Compound	Symmetry	Case	Theory	Remark	Result
zinc-blende indium monoarsenide	-	Ta-on-In substitution, charge +2	hybrid DFT (HSE06)	from a small supercell, whose images affect the defect strongly	Ta self-force constant (same in all directions) 16.4 eV/Å²
IGZO (ZnInGaO4)	R3m, #160	Ta-on-Zn substitution, ordered model, charge +3	hybrid DFT (HSE06)	its small supercell probably lowers the symmetry	on-site force constant of Ta along the softest direction 38.2 eV/Å²; Ta self-force constant in the principal direction of intermediate stiffness 50.6 eV/Å²; on-site force constant of Ta along the stiffest direction 50.6 eV/Å²
3C-gallium monophosphide	-	Ta-on-Ga substitution, neutral, 2 unpaired electrons	DFT (r2SCAN)	-	Ta self-force constant (same in all directions) 17.7 eV/Å²
diamond cubic Si	Fd-3m	Ta on Si's site, charge +1, Ta relaxed off the site	DFT (r2SCAN)	-	on-site force constant of Ta along the softest direction 6.1 eV/Å²; Ta self-force constant in the principal direction of intermediate stiffness 19.6 eV/Å²; on-site force constant of Ta along the stiffest direction 19.6 eV/Å²